SrAlSi in No. 187, bismuth atom occupying a silicon lattice site, substituted fraction x = 1/8
functional: r2SCAN
unit-cell parameter a: 4.304 Å
c-axis lattice parameter: 4.778 Å
average of the 3 shortest interatomic distances from the doping site: 2.697 Å
volume change per atom: 2.535 %

Sn<sub>3</sub>SeTe<sub>2</sub> in No. 164
functional: PBEsol
unit-cell parameter a: 4.361 Å
c-axis lattice parameter: 10.68 Å